Computed values

| Formula | Space group | Functional | Formation energy [eV per atom] |
|---|---|---|---|
| Ba2CPNI2 | Cm | DFT-r2SCAN | -1.36 |